DFT results

BeNaKGeCl6 [#146]; r2SCAN meta-GGA (remark: doubtful); directionally averaged hole effective mass (harmonic mean) 4.474 m_e
GaInAg4B2S8 [#5]; SCAN+rVV10; directionally averaged hole effective mass (harmonic mean) 0.929 m_e
AgRuF6 [#163], at 10 GPa; DFT (PBEsol) (remark: doubtful: the gap is so narrow that the bands may be inverted); directionally averaged hole effective mass (harmonic mean) 3.408 m_e
cadmium(II) selenide [#166]; rev-vdW-DF2 (remark: doubtful: the gap is so narrow that the bands may be inverted); directionally averaged hole effective mass (harmonic mean) 0.178 m_e [expt.: CdSe (P63mc): hole mass 0.6 m_e]
Sr4PBiS [I4mm], at 3 GPa; PBEsol+D3(BJ); directionally averaged hole effective mass (harmonic mean) 0.443 m_e
FeRuTiGe [#216]; SCAN+rVV10; directionally averaged hole effective mass (harmonic mean) 0.292 m_e; median photon energy of the optical transitions 3.060 eV
Hg3Pb2S4Se [#44]; MS-PBEl; directionally averaged hole effective mass (harmonic mean) 0.509 m_e
C3Se8 [#2]; r²SCAN+rVV10; directionally averaged hole effective mass (harmonic mean) 1.012 m_e
SrPb2SnTe3S [Pm], +1% uniaxial strain along [100]; HLE17 (remark: doubtful); directionally averaged hole effective mass (harmonic mean) 0.221 m_e
SbAs3Te6 [#11], +2.4% biaxial strain in the (001) plane; DFT (PBEsol) (remark: doubtful: it relaxed to a cell whose proportions differ from the given one's by over 8%); directionally averaged hole effective mass (harmonic mean) 0.267 m_e; total energy per atom referenced to zero strain 3.795 meV/atom; half-trace of the in-plane stress tensor (compression negative) 0.893 GPa
La3Al15Ge5O37 [Cc]; DFT (PBEsol) (remark: doubtful: the cell isn't fully relaxed); directionally averaged hole effective mass (harmonic mean) 3.441 m_e; arithmetic mean of the Voigt and Reuss shear moduli 57.72 GPa; aggregate Young's modulus Y (VRH) 150.2 GPa; ν (Hill average) 0.301; polycrystalline P-wave velocity 6.512 km s⁻¹
C9F5N [#2]; r2SCAN meta-GGA (remark: doubtful); directionally averaged hole effective mass (harmonic mean) 8.110 m_e
TiZr3O8 [#215], +1.2% biaxial strain in the (001) plane; r2SCAN meta-GGA (remark: doubtful); directionally averaged hole effective mass (harmonic mean) 2.737 m_e
Zn5CdSe4Te2 [#157], -1.6% biaxial strain in the (0001) plane; DFT (PBEsol); directionally averaged hole effective mass (harmonic mean) 0.224 m_e; total energy per atom referenced to zero strain 5.016 meV/atom; half-trace of the in-plane stress tensor (compression negative) -1.902 GPa
CdZnCs4Sb2H2 [#6]; DFT (PBEsol) (remark: doubtful); directionally averaged hole effective mass (harmonic mean) 0.388 m_e
AlIn2Sc2N5 [#160], at 20 GPa; SCAN; directionally averaged hole effective mass (harmonic mean) 0.552 m_e
PbH3Br [#36], at 2.5 GPa; rVV10 (remark: doubtful); directionally averaged hole effective mass (harmonic mean) 0.792 m_e
TlBiSeTe [#187]; DFT (PBEsol); directionally averaged hole effective mass (harmonic mean) 0.130 m_e; arithmetic mean of the Voigt and Reuss shear moduli 17.99 GPa; aggregate Young's modulus Y (VRH) 46.66 GPa; C11 59.31 GPa; C12 28.86 GPa
delafossite CuYO2 [#166], +3% biaxial strain in the (0001) plane; r2SCAN meta-GGA (remark: doubtful); directionally averaged hole effective mass (harmonic mean) 1.702 m_e
HfZr2S2Se4 [#156]; r²SCAN+rVV10; directionally averaged hole effective mass (harmonic mean) 0.288 m_e
Al6Ba4O12Se [#217]; r2SCAN meta-GGA (remark: doubtful); directionally averaged hole effective mass (harmonic mean) 3.877 m_e
C32H22CuN8O4S4 [#1], at 4 GPa; r²SCAN+D3(BJ) (remark: doubtful); directionally averaged hole effective mass (harmonic mean) 1.990 m_e
C2H12Ga2N2 [#14], +0.75% shear strain between [001] and [010]; rMS-RPBEl (remark: doubtful); directionally averaged hole effective mass (harmonic mean) 4.509 m_e
Tl2YBiS4 [P2/m]; DFT-LDA; directionally averaged hole effective mass (harmonic mean) 0.411 m_e
lead(II) metavanadate [#162]; rSCAN; directionally averaged hole effective mass (harmonic mean) 0.615 m_e
davemaoite (monocalcium silicate) [#221], at 6 GPa; N12; directionally averaged hole effective mass (harmonic mean) 0.908 m_e
CuKRb2Cs2Sb2 [#166], +2% biaxial strain in the (10-10) plane, other dimensions held; DFT (PBEsol) (remark: doubtful); directionally averaged hole effective mass (harmonic mean) 1.427 m_e
CI2Se4 [#33]; DFT-LDA; directionally averaged hole effective mass (harmonic mean) 2.003 m_e
MgMnSe2 [P-4m2], +2% biaxial strain in the (001) plane; TASK; directionally averaged hole effective mass (harmonic mean) 0.620 m_e; largest local spin magnetic moment μ_spin 4.468 Bohr magnetons
AlIn4P3Sb2 [#119]; r2SCAN meta-GGA; directionally averaged hole effective mass (harmonic mean) 0.141 m_e; arithmetic mean of the Voigt and Reuss shear moduli 31.07 GPa; aggregate Young's modulus Y (VRH) 79.43 GPa; C11 108.7 GPa; C12 25.23 GPa
V2NaScO7 [#5]; PBEsol+U (remark: doubtful); directionally averaged hole effective mass (harmonic mean) 3.464 m_e
C4H10N2O4 [P212121], -1% biaxial strain in the (001) plane; r²SCAN+D3(BJ)-ATM; directionally averaged hole effective mass (harmonic mean) 4.189 m_e; total energy per atom referenced to zero strain 0.214 meV/atom; half-trace of the in-plane stress tensor (compression negative) -0.437 GPa